formula  space group  system  functional  remark  result
α-quartz SiO2  P3221  Cr on Si's site, charge -1, spin 3/2, about C2 symmetry, nucleus: Si with 4 O at 1.58 to 1.63 Å, 3.16 Å from the atom with the most spin, mean of 2 alike  HSE06  the isotropic part lacks core polarization  smallest-magnitude principal value of the ²⁹Si hyperfine tensor -6.04 MHz; intermediate-magnitude principal value of the ²⁹Si hyperfine tensor -6.78 MHz; largest-magnitude principal value of the ²⁹Si hyperfine tensor -9.02 MHz
OH-terminated α-Al2O3(0001) with a bridging-OH coverage of 15.3 per nm²  -  reaction O-H* + AlBr3 → O-AlBr2* + HBr (first ligand exchange), surface cell area 1.37 nm²  transition-state theory on ωB97M-V//r2SCAN+rVV10  r2SCAN+rVV10 missed its lab check on barriers; the products lie above the transition state  log10 of the rate coefficient in s⁻¹ for crossing the barrier out of the adsorbed state at 100 °C -2.0; log10 of the rate coefficient in s⁻¹ for crossing the barrier out of the adsorbed state at 200 °C 1.2; log10 of the rate coefficient in s⁻¹ for crossing the barrier out of the adsorbed state at 300 °C 3.3; log10 of the rate coefficient in s⁻¹ for crossing the barrier out of the adsorbed state at 400 °C 4.8
oxygen interstitial (O_i) in a-In-Ga-Zn-O with In:Ga:Zn = 4:1:1  -  at a site where it rests at charge 0 as a peroxide ion, with O bonded to Ga at 1.94 Å, Zn at 2.11 Å, In at 2.47 Å, and O bonded to In at 2.25 Å, In at 2.29 Å  DD-PBE0  a learned potential made the glass; not checked against measurements, and a related check on crystals missed; a single hole may be bound too weakly; one site in one model  effective Hubbard correlation energy U of the defect 0.22 eV
the reaction CH2* → CH* + H* on Al/Sc-terminated Al3Sc(111)  -  -  optB88-vdW//rev-vdW-DF2  not checked against measurements  reaction energy for separately adsorbed reactants and products 0.41 eV